Calculations on Ag₃GeF₇ in Cm with DFT (r2SCAN) (remark: signs depend on the cell's orientation) yield a linear electro-optic coefficient r31 of 6.44 pm/V, a linear electro-optic coefficient r33 of -3.25 pm/V, a linear electro-optic coefficient r13 of -2.09 pm/V, a linear electro-optic coefficient r51 of -2.08 pm/V, a linear electro-optic coefficient r53 of 2.01 pm/V and a linear electro-optic coefficient r23 of 0.85 pm/V. Calculations on K₃Sc₃SnS₈ in R-3m with DFT (r2SCAN) yield a square root of the c-axis mean-square displacement (MSD) of S at 298 K of 0.097 Å and an rms thermal displacement of S atoms normal to the c axis at 298 K of 0.091 Å. Calculations on KYO₂ in R-3m (T = 300 K) with DFT (r2SCAN) yield a median vg of heat-carrying phonons along the κ_max direction of 2.6 km s⁻¹ and a median relaxation time of heat-carrying phonons along the highest-κ direction of 5.4 ps. With HSE06 with spin–orbit coupling, we obtain for p-type carriers in Ba₂MgGa₂P₄ in C2/m a Seebeck coefficient S at T = 900 K and doping concentration 1e+18 cm⁻³ of 227 uV/K, a Seebeck coefficient S at T = 900 K and doping concentration 1e+19 cm⁻³ of 508 uV/K, a Seebeck coefficient S at T = 900 K and doping concentration 1e+20 cm⁻³ of 325 uV/K and a Seebeck coefficient S at T = 900 K and doping concentration 1e+21 cm⁻³ of 134 uV/K.